DFT results

Ga8Se5S3 (P3m1), Si substituting for Ga (site 3 of 8), 12.5% Si
functional: r2SCAN
remark: doubtful
net spin magnetisation per cell: 0.469 Bohr magnetons
highest spin moment of any atom: 0.053 Bohr magnetons

In3AlAs4 (Cm), Ti substituting for Al (site 2 of 2), 1 in 6
functional: r2SCAN+rVV10
net spin magnetisation per cell: 1 Bohr magnetons
highest spin moment of any atom: 0.869 Bohr magnetons

CuC$_2$N$_3$ (Cmcm, orthorhombic), Ru$_{\mathrm{Cu}}$, 1 in 6
functional: LDA
remark: doubtful: the moment doesn't fit the electron count, so bands are partly filled on this k-mesh
net spin magnetisation per cell: 2.876 Bohr magnetons
highest spin moment of any atom: 2.035 Bohr magnetons

Rb$_2$Mn$_3$S$_4$ (Ibam, orthorhombic), neutral Vac$_{\mathrm{S}}$, 36-atom cell
functional: SOGGA11
remark: not the ground state
net spin magnetisation per cell: 60 Bohr magnetons
highest spin moment of any atom: 4.389 Bohr magnetons

BaFe$_2$F$_8$ (C2, monoclinic), neutral Vac$_{\mathrm{Fe}}$, 33-atom cell
functional: r2SCAN
remark: doubtful: the cell isn't fully relaxed
net spin magnetisation per cell: 2 Bohr magnetons
highest spin moment of any atom: 4.055 Bohr magnetons

Sr$_4$TiCoO$_8$ (Cmmm, orthorhombic), neutral Vac$_{\mathrm{Sr}}$ (site 2 of 2), 28-atom cell
functional: r2SCAN+rVV10
net spin magnetisation per cell: 4 Bohr magnetons
highest spin moment of any atom: 1.284 Bohr magnetons

KCl, neutral Vac$_{\mathrm{K}}$, 32-atom cell
functional: LDA
remark: doubtful: the moment doesn't fit the electron count, so bands are partly filled on this k-mesh
net spin magnetisation per cell: 0.855 Bohr magnetons
highest spin moment of any atom: 0.113 Bohr magnetons

K8BC7 (P2), far pair
functional: MS0
net spin magnetisation per cell: 2 Bohr magnetons
highest spin moment of any atom: 0.308 Bohr magnetons

In2Al9GeAs2Sb10 (P3m1), middle pair
functional: PBEsol
remark: doubtful: the moment doesn't fit the electron count, so bands are partly filled on this k-mesh
net spin magnetisation per cell: 1.298 Bohr magnetons
highest spin moment of any atom: 0.097 Bohr magnetons

Ga2SeS (P-6m2), Ge substituting for Ga (site 2 of 4), 1 in 24
functional: rVV10
remark: doubtful
net spin magnetisation per cell: 0.250 Bohr magnetons
highest spin moment of any atom: 0.040 Bohr magnetons

spinel Ni$_2$GeO$_4$, Nb$_{\mathrm{Ge}}$, 1 in 4
functional: r2SCAN
net spin magnetisation per cell: 15.02 Bohr magnetons
highest spin moment of any atom: 1.651 Bohr magnetons

Li$_2$CoGeS$_4$ (Pc, monoclinic), Al$_{\mathrm{Co}}$, 1 in 4
functional: r2SCAN
net spin magnetisation per cell: 8 Bohr magnetons
highest spin moment of any atom: 2.361 Bohr magnetons

HfCl$_2$Br$_2$ (P2/c, monoclinic), La$_{\mathrm{Hf}}$, 1 in 6
functional: r2SCAN+rVV10
net spin magnetisation per cell: 1 Bohr magnetons
highest spin moment of any atom: 0.440 Bohr magnetons

ZrS (P4/nmm, tetragonal), Fe$_{\mathrm{Zr}}$, 1 in 16
functional: r2SCAN
remark: doubtful
net spin magnetisation per cell: 2.495 Bohr magnetons

NaLiH$_2$S$_2$ (C2, monoclinic), I$_{\mathrm{S}}$, 1 in 8
functional: SOGGA
remark: doubtful
net spin magnetisation per cell: 0.333 Bohr magnetons

FrNaH$_2$ (P4/nmm, tetragonal), neutral Vac$_{\mathrm{H}}$ (4-fold site), 32-atom cell
functional: r2SCAN+rVV10
net spin magnetisation per cell: 1 Bohr magnetons
highest spin moment of any atom: 0.016 Bohr magnetons

Cs$_2$PdH$_2$ (I4/mmm, tetragonal), neutral Vac$_{\mathrm{H}}$, 25-atom cell
functional: r2SCAN
net spin magnetisation per cell: 1 Bohr magnetons
highest spin moment of any atom: 0.051 Bohr magnetons

Ga$_4$Al$_3$N$_5$P$_2$ (Cm, monoclinic), neutral Vac$_{\mathrm{Al}}$ (site 1 of 3), 28-atom cell
functional: PBEsol
remark: doubtful
net spin magnetisation per cell: 0.241 Bohr magnetons
highest spin moment of any atom: 0.059 Bohr magnetons

SrLaAgS$_2$Te (Cmcm, orthorhombic), neutral S$_{\mathrm{Ag}}$, 36-atom cell
functional: PBEsol
remark: doubtful
net spin magnetisation per cell: 0.330 Bohr magnetons
highest spin moment of any atom: 0.064 Bohr magnetons

ilmenite-type CaSnO$_3$, P$_{\mathrm{O}}$, 1 in 24
functional: r2SCAN
net spin magnetisation per cell: 1 Bohr magnetons
highest spin moment of any atom: 0.494 Bohr magnetons

sillimanite (Al$_2$SiO$_5$), Cr$_{\mathrm{Al}}$ (6-fold site), 1 in 8
functional: r2SCAN
net spin magnetisation per cell: 3 Bohr magnetons
highest spin moment of any atom: 2.555 Bohr magnetons

InGa2AlSe4 (P3m1), neutral Al-on-Se antisite (site 3 of 8), 48-atom cell
functional: rVV10
remark: doubtful: the moment doesn't fit the electron count, so bands are partly filled on this k-mesh
net spin magnetisation per cell: 0.750 Bohr magnetons
highest spin moment of any atom: 0.112 Bohr magnetons

SrLu$_2$O$_4$ (Cmcm, orthorhombic), In$_{\mathrm{Sr}}$, 1 in 4
functional: PBEsol
net spin magnetisation per cell: 0.944 Bohr magnetons
highest spin moment of any atom: 0.177 Bohr magnetons

Li2SnGeS4 (Cm), Ga substituting for Sn, 1 in 4
functional: r2SCAN+rVV10
remark: doubtful
net spin magnetisation per cell: 1 Bohr magnetons
highest spin moment of any atom: 0.268 Bohr magnetons